Simulation summary

S at the Σ3 (112)[11̄0] symmetric tilt grain boundary of bcc Mo, 1 solute atom per 0.73 nm² / r2SCAN (remark: this method missed its lab check) / solute segregation energy to the lowest-energy site from a substitutional site in bulk Mo (negative if bound) -0.66 eV
β-Si₃N₄(0001) bearing 6.0 NH₂ groups and 6.0 NH groups per nm², reaction N-H* + HfCp(NMe2)3 → N-Hf(C5H5)(NMe2)2* + HNMe2 (first ligand exchange), surface cell area 1.50 nm² / RPBE//r2SCAN+rVV10 (remark: r2SCAN+rVV10 missed its lab check on barriers; includes a rearrangement after desorption) / overall energy barrier including desorption (largest rise from any state to a later one) 2.59 eV